- cubic VCu₃ in Fm3̄m: PBEsol+DMFT largest lasting moment of a d shell in the paramagnet 1.510 μB, largest instantaneous moment of a d shell 2.522 μB, mass enhancement of the quasiparticles 2.304
- ZnAlSbTe in R3m, -1% uniaxial strain along [1-100]: LC-ωPBE calculated band gap 6.32 eV
- monoclinic InGaV₂O₈ in C2/m: r2SCAN meta-GGA mean electronic relative permittivity 4.009, long-wavelength refractive index (mean over directions) 2.002
- TaNbCTe2 in C2/m: BEEF-vdW formation energy -0.49 eV/atom
- monoclinic CdMg₃S₂Te₂ in Pm: DFT (PBEsol) transverse speed of sound in a polycrystal 1.964 km/s, elastic Debye temperature 216.7 K
- InGa2Te2 in R3m: PET-OMat-S (machine-learned potential) lowest optical phonon at the zone centre (negative if imaginary) 51.99 cm⁻¹
- orthorhombic Cs₂SnBrCl₃I₂ in Fmm2: rVV10 (remark: doubtful: it includes the strain energy of another functional's geometry) formation energy -1.54 eV/atom
- AgAlTe2 in I-42d, +1.6% uniaxial strain along [110]: DFT (PBEsol) lowest optical phonon at the zone centre (negative if imaginary) 31.64 cm⁻¹
- Cu2O in Pn-3m, +3% shear strain between [110] and [001]: DD-r²SCANH calculated smallest direct gap 1.767 eV; vs experiment: unstrained Cu2O (cuprite, Pn-3m): band gap = 2.06 eV
- YGaCu2Te4 in P2/m: r2SCAN meta-GGA (remark: without LO-TO splitting) highest zone-center phonon frequency 187 cm-1
- monoclinic HfCl₂IBr in Pc: PET-OMat-S+D3(BJ) (machine-learned potential) bulk modulus 10 GPa
- orthorhombic LaZnAl in Imm2: r2SCAN meta-GGA density of states within about 0.4 eV of the Fermi level 0.518 states/eV per atom, Drude plasma energy (mean over directions) 1.978 eV, resistivity times mean free path, ρλ (mean over directions) 48.25 10⁻¹⁶ Ω m²
- rhombohedral CsIrTe₂ in R3̄m: r²SCAN+D3(BJ)-ATM (remark: doubtful) mean electronic relative permittivity 10.88, long-wavelength refractive index (mean over directions) 3.298
- monoclinic Sr₂CuAgAl₄Si₂ in C2: SG4 formation energy -0.32 eV/atom
- tetragonal YAsV₂O₈ in I4̄m2: r2SCAN meta-GGA hole mass (harmonic mean over directions) 1.514 m_e
- Pt5AgP in P4/mmm: MACE-MPA-0 (machine-learned potential) formation energy -0.20 eV/atom